{"formula": "Sc2TaNbN4O2", "sg": "Amm2", "xc": "r2SCAN meta-GGA", "mean interatomic distance between tantalum and its 5 nearest neighbouring atoms [Å]": 2.009}
{"formula": "tantalum niobium oxide (TaNbO5)", "sg": "P2/m", "xc": "DFT (PBEsol)", "mean interatomic distance between tantalum and its 5 nearest neighbouring atoms [Å]": 1.927}
{"formula": "ordered Ta1.5Nb0.5O5", "sg": "Pm", "xc": "DFT-LDA", "mean interatomic distance between tantalum and its 5 nearest neighbouring atoms [Å]": 1.909, "mean interatomic distance between niobium and its 5 nearest neighbouring atoms [Å]": 1.909}